the gas-phase dissociation SiMe3Cl → SiMe2Cl + CH3 was studied in B2GP-PLYP-D3(BJ)//ωB97X-D3(BJ) (remark: not checked against measurements), where its bond dissociation energy at 0 K equals 3.86 eV.